- Cd2GeSe4 in I-42m: PBEsol total energy with respect to the Aem2 structure -48.83 meV per atom